intermetallic CaPdSn (Pnma), Pd_Sn–Sn_Pd double antisite, charge: 0 by r²SCAN → formation energy of a pair of neighbouring anti-site defects 1.43 eV
strontium gallium tantalum oxide (Sr2GaTaO6) (I4/m), O vacancy, at (0, 0, 0.25), Wyckoff 4e, for the growth condition that minimizes the defect's E_f by r2SCAN with HSE06 band edges (remark: further charges may be stable) → formation energy (EF = Eg/2) 0.87 eV
AgCuCdSiTe4 (I-4), Li on Cd's site, in the growth that favours it most by r2SCAN+rVV10 with HSE06 band edges → formation energy E_f of the defect with charge 0 for a Fermi level at the top of the valence band 0.48 eV, formation energy E_f of the defect with charge -1 for a Fermi level at the top of the valence band 0.52 eV
NiSi2 (Fm-3m), Mg migration by the vacancy mechanism, fluorite-type, on Ni's site, paired with a vacancy of Ni by r²SCAN (remark: In r2SCAN the search met a form with two or more host atoms on other elements' sites, 2.6 eV under the path's top; The r2SCAN search in 96 sites also met a path whose top is at only about 3.5 eV) → three-dimensional migration energy 3.90 eV
Bi2S1.5Se1.5 (Pnma), random alloy by HSE → bandgap calculated with spin–orbit coupling (SOC) 1.28 eV, computed direct band gap 1.85 eV, computed band-gap bowing 0.24 eV
La2NiGa12 (P4/nbm), (001) surface, ending in 2 Ga over Ga by r²SCAN → vacuum work function 4.57 eV
CuHgSCl (Pmma), (001) face, terminated by Cl over Cu2Hg, from the bulk band edges by r2SCAN+rVV10 → E_vac − E_VBM 5.65 eV
intermetallic Mg4Pt3Au (P4/mmm), (100) face, terminated by 2 Pt (out of Pt3Au) over 3 Mg (out of 4 Mg) and Pt3Au by r²SCAN → vacuum work function 4.26 eV
yttrium silver antimonide (YAgSb2) (P4/nmm), (102) face, terminated by AgSb over Y by r²SCAN → half the trace of the surface stress tensor (tensile positive) 0.3 N/m
copper gallium aluminum selenide (Cu3GaAl2Se6) (C2), Cu vacancy, Wyckoff 2b, (x, y, z) = (0, 0.25, 0.5) by r2SCAN with HSE06 band edges → acceptor ionization energy (0/−1) 0.08 eV, (0/−1) charge transition level below the CBM 1.83 eV
In0.633Ga0.367N (P63mc), random alloy by HSE → bandgap calculated with spin–orbit coupling (SOC) 1.35 eV, computed band-gap bowing 1.07 eV
cesium tin sulfide (CsSnS3) (P-1), neutral S vacancy, Wyckoff 2i, x = 0.17, y = 0.61, z = 0.61, sulfur-rich growth by r2SCAN+rVV10 → unrelaxed defect formation energy 1.73 eV, change in net magnetic moment 0.0 μB
BaYCuSe3 (Cmcm), Se vacancy, site 8f at 0 0.36 0.56 by r2SCAN+rVV10 with HSE06 band edges (remark: further charges may be stable) → (+2/+1) charge transition level above the VBM 0.92 eV, (+2/+1) charge transition level below the CBM 0.86 eV, (+1/0) charge transition level above the VBM 1.16 eV, donor ionization energy (+1/0) 0.62 eV
rock-salt MgO, Li-for-Mg substitution complexed with a Na-for-Mg substitution by HSE → binding energy (isolated defects minus complex) for (Li(Mg)–Na(Mg))⁰ from Li(Mg)⁰ + Na(Mg)⁰ 0.51 eV, binding energy (isolated defects minus complex) for (Li(Mg)–Na(Mg))⁻¹ from Li(Mg)⁰ + Na(Mg)⁻¹ 0.20 eV, binding energy (isolated defects minus complex) for (Li(Mg)–Na(Mg))⁻² from Li(Mg)⁻¹ + Na(Mg)⁻¹ -0.46 eV
Li4P2O8·4H2O (P21/c), (001) face, terminated by H (out of OH) over O (out of OH), O, H, H, H, O, PO, LiO, O, 2 Li, O, LiO, PO, O, H, H, H, O, OH, OH and O by r²SCAN → half the trace of the surface stress tensor (tensile positive) 0.0 N/m
AgAlTeSe (I212121), (011) face, terminated by Ag over Te, from the bulk band edges by r2SCAN+rVV10 → E_vac − E_VBM 5.56 eV
α-MnSe (Fm-3m), (100) face, terminated by MnSe over MnSe by r²SCAN → local magnetic moment of the topmost Mn atoms 4.33 μB
MgCd2ZnTe4 (I-4), interstitial H, in the growth that favours it most by r2SCAN+rVV10 with HSE06 band edges → formation energy (EF = Eg/2) 2.02 eV
wurtzite AlN (P63mc), Si on Al's site next to a vacancy of N by HSE → binding energy (isolated defects minus complex) for Fermi energy at mid-gap -0.92 eV, binding energy (isolated defects minus complex) for neutral pair from neutral constituents 2.05 eV
ordered MgTe0.25Se0.5S0.25 (P-4m2), S vacancy by r2SCAN+rVV10 with HSE06 band edges → luminescence band width at room temperature for capture of an electron by the defect with charge +1 0.52 eV
RuSbAs (Pmn21), (010) surface, ending in As over Ru, from the bulk band edges by r²SCAN → E_vac − E_CBM 5.13 eV
sodalite-type Mg4P6N12S, N self-interstitial by r2SCAN with HSE06 band edges → unpaired electron count at charge +1 2, unpaired electron count at charge 0 1, unpaired electron count at charge -1 0.00, unpaired electron count at charge -3 0.00
silver zinc indium sulfide (AgZn2InS4) (I-42m), In-on-Zn antisite defect, in the growth environment that most promotes this defect by r2SCAN with HSE06 band edges → formation energy (EF = Eg/2) -0.03 eV
Na3VO3S (R3c), neutral O vacancy, O-rich by r²SCAN → ΔEf 5.39 eV
C15 ZrCo2, (100) face, terminated by 2 Co over Zr by r²SCAN → vacuum work function 4.12 eV
PtS0.229Se1.771 (P-3m1), disordered solid solution by r2SCAN+rVV10 → formation energy from the elements -0.44 eV per atom
rubidium lead oxide (Rb2PbO3) (Pnma), Ba-for-Rb substitution, in the growth environment that most promotes this defect by r2SCAN with HSE06 band edges (remark: further charges may be stable) → formation energy E_f of the defect with charge +1 for a Fermi level at the top of the valence band -1.61 eV
calcium gold nitride (Ca2AuN) (Cmcm), (010) face, terminated by Au over Ca by r²SCAN → surface energy σ 0.64 J m-2
MgCdSe2 (R3m), Mg vacancy by r2SCAN+rVV10 with HSE06 band edges → zero-phonon transition energy for electron capture by the q = -1 defect 0.97 eV, Franck–Condon shift for electron capture at charge -1 0.53 eV, average phonon energy ⟨ħω⟩ for electron trapping at a defect of charge -1 24 meV, lower limit of the Huang-Rhys parameter for electron capture at q = -1 22.6, configuration-coordinate crossing-point barrier for electron capture by the -1 charge state 0.09 eV, emission peak energy for radiative electron capture in charge state -1 0.44 eV
rock-salt VN, isolated P solute atom by r²SCAN (remark: it replaces V) → ΔH_soln (at solute saturation) 2.47 eV, change in volume on solute incorporation -1.6 Å³ per solute atom
hafnium tantalum selenide (HfTaSe) (P4/nmm) by r2SCAN+rVV10 → single-layer strain on separation from the parent crystal -0.3 %, bulk interlayer spacing 9.82 Å, shortest distance between atoms in adjacent layers 3.66 Å
Cr0.5Hf0.5N (Fm-3m), disordered solid solution by r²SCAN → mean first-shell distance R for Hf–N pairs 2.21 Å, mean first-shell distance R for Cr–N pairs 2.16 Å